DFT results

orthorhombic V2WSi6 (C222) | DFT (r2SCAN) | magnetic moment: 0.00 μB per atom
orthorhombic SrSnOSe (Pnma) | r2SCAN+rVV10 | field gradient Vzz (Sr): 5.87 ×10²¹ V/m² | field gradient's asymmetry (Sr): 0.43 | quadrupole coupling size (Sr): 43.3 MHz | highest NQR line (Sr): 7.11 MHz | field gradient Vzz (Sn): -27.4 ×10²¹ V/m² | field gradient's asymmetry (Sn): 0.09
monoclinic Rb3ScSb2Se6 (C2/m) | r2SCAN+rVV10 | field gradient Vzz (Sc): 0.77 ×10²¹ V/m² | field gradient's asymmetry (Sc): 0.18 | quadrupole coupling size (Sc): 4.11 MHz | highest NQR line (Sc): 0.879 MHz | field gradient Vzz (Sb): -0.94 ×10²¹ V/m² | field gradient's asymmetry (Sb): 0.04
monoclinic Ba2Mg3Cu2 (C2/m) | DFT (r2SCAN) | mean Bader basin volume (Ba): 32.7 Å³ | mean Bader basin volume (Mg): 16.5 Å³ | mean Bader basin volume (Cu): 39.7 Å³
monoclinic K2Na2NpO4 (C2/m) | r2SCAN+U | nearest neighbours (Np–O): 2.21 Å | nearest neighbours (Na–O): 2.29 Å | nearest neighbours (K–O): 2.67 Å
tetragonal YNb2Pd9 (I4/mmm) | DFT (r2SCAN) | unscreened plasma energy of free electrons: 3.70 eV | least unscreened plasma energy over polarisations: 2.80 eV | lowest plasmon: 9.56 eV | sunlight absorbed by an opaque piece: 44 % | daylight through a 10 nm film: 14 % | width of hyperbolic range: 0.00 eV
KNO3-III | DFT (r2SCAN) | gap slope with pressure: 7.7 meV/GPa | calculated gap slope with log volume: -0.11 eV | calculated least direct gap slope with log volume: -0.11 eV | hydrostatic bulk modulus: 14.7 GPa
monoclinic Na2LiAs2 (C2/m) | DFT (r2SCAN) | mean Bader charge (Na): 0.82 e | mean Bader charge (Li): 0.86 e | mean Bader charge (As): -1.25 e